crystal & space group & case & functional & remark & result \\
\hline
tetragonal Li$_2$TlGaTe$_4$ & I$\bar{4}$ & - & PBEsol & doubtful & mean electron mass 0.44 electron masses \\
cubic Sr$_2$YFeO$_6$ & Fm$\bar{3}$m & - & r2SCAN & not the ground state & mean electron mass 1.00 electron masses \\
rhombohedral Mg$_2$Pb$_2$SnS$_5$ & R3m & +1.2% uniaxial deformation along [0001] & HISS & - & calculated smallest direct gap 1.523 eV; energy relative to the unstrained cell 0.877 meV/atom; uniaxial stress, positive in tension 1.053 GPa \\
CsNa2As & Fm-3m & - & PET-OMAD-S (machine-learned potential) & - & bulk modulus 20 GPa \\